[hybrid DFT (HSE06)] O-site vacancy in a low-density amorphous InGaZnO₄ model (5.24 g/cm³), number of atoms: 168, sample index: 8, Fermi level: CBM, reference: ½O₂ (remark: a learned potential made the glass; not checked against measurements; corrected for the glass's own relaxation): formation energy at the most stable site (charge 0) = 2.58 eV
[DD-PBE0] H interstitial in 4:1:1 (In:Ga:Zn) amorphous In-Ga-Zn oxide, number of atoms: 174, sample index: 3, Fermi level: CBM, reference: ½H₂ (remark: a learned potential made the glass; not checked against measurements): formation energy at the most stable site (charge +1) = -0.83 eV, formation energy at the most stable site (charge -1, counting only the hydride at -1) = 0.29 eV, formation energy at the most stable site (charge -1, as a hydroxyl beside two trapped electrons) = -0.04 eV
[DD-PBE0] interstitial H in amorphous In2O3, 180-atom sample no. 7, Fermi level at the conduction band minimum, against ½H2 (remark: a learned potential made the glass; not checked against measurements; includes a lasting rearrangement of the glass): formation energy at the most stable site (charge -1, as a hydroxyl beside two trapped electrons) = 0.00 eV
[hybrid DFT (HSE06)] H_i in a-In-Zn-O (In:Zn = 1:2), number of atoms: 156, sample index: 7, Fermi level: CBM, reference: ½H₂ (remark: a learned potential made the glass; not checked against measurements; includes a lasting rearrangement of the glass): formation energy at the most stable site (charge -1, as a hydroxyl beside two trapped electrons) = 0.08 eV